{"compound": "HgBe4Se4Te", "space_group": "Imm2, orthorhombic", "method": "DFT (r2SCAN)", "directional harmonic mean hole mass ⟨1/m_h*⟩⁻¹ [m0]": 0.397}
{"compound": "SnZrI6", "space_group": "R-3, rhombohedral", "method": "DFT (PBEsol)", "remark": "doubtful", "mean electronic dielectric constant ε_∞": 9.135, "long-wavelength refractive index n_∞ averaged over polarisation directions": 3.022}
{"compound": "AuAgCu", "space_group": "Imm2", "method": "r2SCAN+D3(BJ)-ATM", "average volume per atom [A^3/atom]": 15}
{"compound": "KTlGe", "space_group": "P-6m2", "method": "DFT (PBEsol)", "average volume per atom [A^3/atom]": 33}
{"compound": "Al2CS", "space_group": "I-42d, tetragonal", "method": "DFT (r2SCAN)", "D_calc [g/cm³]": 2.682, "mean nearest-neighbour distance [Å]": 2.059, "length of lattice vector a [Å]": 5.009, "c-axis length [Å]": 9.676, "mean S-site bond distance (CN = 4) [Å]": 2.378}
{"compound": "Sr2Ca2Mg2Sb2AsP", "space_group": "Cm", "method": "DFT (r2SCAN)", "ΔE_f [eV atom⁻¹]": -1.2}
{"compound": "CaMgSe2", "space_group": "P4/mmm, tetragonal", "method": "DFT (PBEsol)", "remark": "without LO-TO splitting", "top zone-centre optical mode [cm-1]": 236}
{"compound": "antimony selenide bromide", "space_group": "P3m1, trigonal", "method": "HSE06+D3(BJ)", "calculated E_g [eV]": 1.3, "experiment": "SbSeBr (SbSI type, Pnma): band gap 1.84 eV"}
{"compound": "Co2Pt8ZnCd", "space_group": "I4/mmm", "system": "at 5 GPa", "method": "DFT (r2SCAN)", "length of lattice vector a [Å]": 3.883, "c-axis length [Å]": 22.94, "D_calc [g/cm³]": 17.82, "mean nearest-neighbour distance [Å]": 2.677, "minimum first-shell distance around Zn [Å]": 2.746, "longest Zn–X distance (X = first-shell neighbor) [Å]": 2.752}
{"compound": "RbKAgNbO4", "space_group": "I-4", "method": "DFT (r2SCAN)", "calculated E_g [eV]": 2.7}
{"compound": "Sn2CdO2Cl2", "space_group": "C2/m, monoclinic", "method": "rVV10", "remark": "doubtful", "directional harmonic mean hole mass ⟨1/m_h*⟩⁻¹ [m0]": 1.524}
{"compound": "InGa4P3As2", "space_group": "R3m, rhombohedral", "system": "+1.5% [11-20] uniaxial strain, lateral dimensions fixed", "method": "DFT (r2SCAN)", "lowest optical phonon frequency at Γ (imaginary shown as negative) [cm-1]": 45.36}
{"compound": "Na2Ga2TeSe3", "space_group": "C2", "method": "AM05", "ΔE_f [eV atom⁻¹]": -0.8}
{"compound": "MnRh2Al3", "space_group": "P4/mmm", "system": "+1.5% biaxial strain in the (001) plane, other dimensions held", "method": "DFT (r2SCAN)", "mean nearest-neighbour distance [Å]": 2.604, "minimum first-shell distance around Mn [Å]": 2.665, "longest Mn–X distance (X = first-shell neighbor) [Å]": 2.665}
{"compound": "Au2PtIn", "space_group": "I4/mmm, tetragonal", "method": "hybrid DFT (HSE06)", "remark": "doubtful: it includes the strain energy of another functional's geometry", "ΔE_f [eV atom⁻¹]": -0.3}
{"compound": "Li2HgGeS2Te2", "space_group": "C2, monoclinic", "method": "LC-ωPBE", "calculated E_g [eV]": 6.6}